1. wurtzstannite Cu2ZnSnS4: PBE+D3 ΔE (vs. I-4 phase) 9.64 meV/atom